DFT-r2SCAN predicts that Sc3Ge2S [Immm] has a NN Sc–S separation of 2.65 angstrom and a NN Sc–Ge separation of 2.71 angstrom.
DFT-r2SCAN gives RbEuW2O8 [C2/c, #15] a formation energy from the elements of -2.6 eV atom⁻¹.